First-principles data

Calculations on MnFeCo6 in Amm2 with DFT-r2SCAN yield a net magnetic moment of 2.21 μB/atom.
Calculations on MnCuSb₂ in P3̄m1, trigonal with DFT-r2SCAN yield a net magnetic moment of 0.00 μB/atom.
Calculations on Fe2ZrGa in Pmma with DFT-r2SCAN yield a net magnetic moment of 0.00 μB/atom.
With r2SCAN+rVV10, we obtain for Cs2RuBr6 in Fm-3m a net magnetic moment of 0.00 μB/atom.
Calculations on Mn2Sb3Te in Pm with DFT-r2SCAN yield a net magnetic moment of 0.00 μB/atom.
Calculations on PbAl₃(BO₃)₄ in R32, rhombohedral with DFT-r2SCAN yield a net magnetic moment of 0.04 μB/atom.
With DFT-r2SCAN, we obtain for CsRbHg₂F₈ in I4̄, tetragonal a net magnetic moment of 0.00 μB/atom.
Calculations on CoFe(PO4)F in Cc with r2SCAN+U yield a net magnetic moment of 0.00 μB/atom.